First-principles data

- pyrite-type palladium diselenide: GGA-PBEsol density of states within about 0.4 eV of the Fermi level 0.561 states/eV per atom